Formula, Symmetry, System, Method, Calculated band gap [eV]
Cd₄Y, P2₁/m, using the YGa₄ cell parameters, HSE, 0.0